DFT results

1. CrHf₃N₄ (Pm3̄m): MACE-MPA-0 (machine-learned potential) (remark: without LO-TO splitting) highest phonon wavenumber at q = 0 (without LO–TO splitting) 446 cm⁻¹
2. tetragonal tin(II) oxide, ε_biax = +2.4% in the (001) plane: PBE+D3(BJ) (remark: without LO-TO splitting) highest phonon wavenumber at q = 0 (without LO–TO splitting) 409 cm⁻¹
3. Al₂Pd (Fm3̄m): PET-MAD-S 1.6 (machine-learned potential) (remark: without LO-TO splitting) highest phonon wavenumber at q = 0 (without LO–TO splitting) 273 cm⁻¹
4. Pb₂SSe (R3̄m): PET-OMAD-S (machine-learned potential) (remark: without LO-TO splitting) highest phonon wavenumber at q = 0 (without LO–TO splitting) 179 cm⁻¹
5. GaMnOsPt (F4̄3m): PET-OMat-S (machine-learned potential) (remark: not the ground state; without LO-TO splitting) highest phonon wavenumber at q = 0 (without LO–TO splitting) 225 cm⁻¹
6. Ge3Si (C2/m), +1.6% biaxial strain in the (100) plane, other dimensions held: GFN1-xTB (tight binding) (remark: without LO-TO splitting) highest phonon wavenumber at q = 0 (without LO–TO splitting) 351 cm⁻¹
7. CuPt-ordered AlAs₂Ga, uniaxial strain ε = +1.5% along [11̄00]: PBE (remark: without LO-TO splitting) highest phonon wavenumber at q = 0 (without LO–TO splitting) 348 cm⁻¹
8. Ga₆NbV (C2/m): MACE-MPA-0 (machine-learned potential) (remark: without LO-TO splitting) highest phonon wavenumber at q = 0 (without LO–TO splitting) 212 cm⁻¹